## clean Ge(100)-p(2×2) surface with asymmetric dimers, surface Ge atom (bonded to 3 Ge, and to N of the adsorbate; 0.6 Å below the adsorbate-free surface's top heavy atom; one of 2 alike) beside intact adsorbed HfCp(NMe2)3, areal coverage of 0.78 per square nanometer
PBEsol ΔSCF on r2SCAN+rVV10 geometries results
remark: its lab check passed, but had no case like this; partly dissociated, with a bond stretched by over 18%; a 3p hole stands in for the 3d one
Ge 3d5/2 core ionization energy (relative to the vacuum level of the surface with no adsorbate, calibrated using one experimental peak): 34.06 eV
XPS chemical shift of Ge 3d5/2 from the substrate component: 0.23 eV